## Ti2HfCN2 [Immm], (010) surface, 6.7 Å film
PBE results
mean nearest-neighbour distance: 2.137 Å
film thickness t from the outermost nuclear positions: 4.533 Å
shortest interatomic contact: 2.056 Å